First-principles data

When Zn6S5Se [P-4m2] is calculated with GGA-PBEsol, the bulk modulus is 76 GPa.